Simulation summary

At the r2SCAN ΔSCF on r2SCAN+rVV10 geometries level, a Si atom (bonded to H and 3 C) of intact adsorbed SiHMe3 on bare Ru(0001) (coverage 0.99 per nm²) (remark: its lab check passed, but had no case like this; at best metastable, as a reacted form is lower) shows an EB(Si 2p3/2) (EF = 0, calibrated to one experimental line) of 100.15 eV.
At the HSE06-D3(BJ)//r2SCAN+rVV10 level, the reaction Ge-H* + HfCl4 → Ge-Cl* + HfHCl3 on Si0.5Ge0.5(100)-(2×1), with one H on each dimer atom (1.22 nm² cell) (remark: not checked against measurements; one random arrangement of the alloy) shows a reaction energy from the separated reactants to the adsorbed products of 0.25 eV, a reaction energy including product desorption, relative to the separated reactants of 1.24 eV and a byproduct desorption energy, E_des of 0.99 eV.
According to r2SCAN on HSE06 geometries, a Pt-for-Ga substitution in IGZO in P2/m (Ga and Zn ordered in rows, charge 0, spin 1/2, about Cs symmetry, nucleus: In with 6 O at 2.14 to 2.23 Å, 3.64 Å from the atom with the most spin, mean of 2 alike) (remark: the isotropic part lacks core polarization) has an isotropic part of the ¹¹⁵In hyperfine interaction of -5.72 MHz and an axial hyperfine parameter b for indium-115 (with A∥ = a + 2b) of 0.28 MHz.
According to HSE06, hexagonal wurtzite Al0.75Sc0.25N with a cation-site Hf fraction of 2.08% and an anion-site C fraction of 2.08% (stress-free, one quasi-random Al35Sc12HfCN47 cell) has an ε11^S (static, ⊥ c) of 9.03 and a static dielectric constant parallel to c at constant strain, ε∥^S of 12.70.
According to B2GP-PLYP-D3(BJ)//ωB97X-D3(BJ), gaseous Al(CH2SiMe3)Cl2 (name: dichloro(trimethylsilylmethyl)aluminium) (remark: not checked against measurements) has an adiabatic ionisation energy to the rearranged cation of 9.02 eV, an adiabatic electron affinity (AEA) of 0.87 eV and a vertical photodetachment energy of the anion of 1.96 eV.
According to PBE0-D3(BJ)//ωB97X-D3(BJ), the gas-phase dissociative ionization e⁻ + MoCp(allyl)(CO) → MoCp(allyl) + CO⁺ + 2 e⁻ (remark: not checked against measurements; a ground state's spin is unsure) has a thermochemical onset at 0 K of 16.02 eV.
According to r2SCAN+rVV10, a surface O atom (bonded to Si, and to Hf of the adsorbate; 0.3 Å below the adsorbate-free surface's top heavy atom) beside the adsorbed product of the step O-HfCl3* + H2 → O-HfHCl2* + HCl (earlier: HfCl4 binds at O-H and loses Cl as HCl) on α-cristobalite SiO2(101) slab with single (Q3) silanols at a coverage of 4.9 nm⁻² (coverage 0.61 per nm²) (remark: the product may have lower forms) has an oxygen–silicon bond length of 1.62 angstrom and a bond length between surface O and adsorbate Hf of 1.92 angstrom.
At the PBEsol + Boltzmann transport with a constant relaxation time level, CaNiIn2 in Cmcm (r2SCAN structure, axes a < c < b) (remark: the same calculation in r2SCAN missed its lab check on Hall coefficients for a constant mean free path; a component's sign depends on the scattering that is assumed) shows an ordinary Hall coefficient for B ∥ a and ωcτ ≪ 1 at 295 K (RH < 0 for electrons) of 0.295 ×10⁻¹⁰ m³/C, an initial slope dρ_H/dB of the ordinary Hall resistivity for B ∥ b at 295 K (negative if electron-like) of 2.76 ×10⁻¹⁰ m³/C, an ordinary part of the weak-field Hall coefficient at 295 K for H//c (RH < 0 if electron-like) of -0.116 ×10⁻¹⁰ m³/C and an ordinary Hall coefficient R0 in the weak-field limit at 295 K, averaged over directions (negative for electron-like carriers) of 0.978 ×10⁻¹⁰ m³/C.
At the CCSD(T)//ωB97X-D3(BJ) level, the gas-phase dissociative electron attachment e⁻ + GaMe2(NH3) → GaMe2⁻ + NH3 (remark: not checked against measurements) shows a thermochemical onset at 0 K of -0.46 eV.
At the PBEsol level, O diffusion along the Σ9 (114)[1-10] symmetric tilt grain boundary in bcc Mo (remark: the same calculation in r2SCAN missed its lab check; the saddle lies below the minimum in this method, so it's no true barrier) shows a change in diffusion activation energy from bulk to boundary (direction of lowest activation energy) of 0.92 eV and a lowest grain-boundary diffusion activation energy relative to bulk, including the segregation energy of -1.51 eV.
At the ωB97M-V/C-PCM//B3LYP-D4 level, the aqueous cleavage of the Si-O bond of SiF3-OSiH3 (a cluster model of SiO2) by HF with HCl (3 further explicit waters, etchant at 1 mol/L, its parts already together, associative path) (remark: this method missed its lab check) shows a Δ‡G at 25 °C (greatest increase from the reactants or any preceding local minimum) of 62.2 kJ/mol and a decadic logarithm of the Eyring–Polanyi rate per bond in s⁻¹ at 25 °C with the pre-formed etchant complex at 1 mol dm⁻³ of 1.9.
At the HSE06 on r2SCAN geometries level, an O atom (bonded to 2 In and 1 Ga; 3.11 Å from the defect) at interstitial H (charge +1; as a hydroxyl; nearest metals Ga at 2.3 Å, Zn at 2.7 Å, In at 2.7 Å, Ga at 2.9 Å and In at 2.9 Å) in amorphous In-Ga-Zn oxide (In:Ga:Zn = 1:3:2) (remark: such values missed their lab check; a learned potential made the glass) shows a NQCC C_Q for ¹⁷O of 6.00 MHz.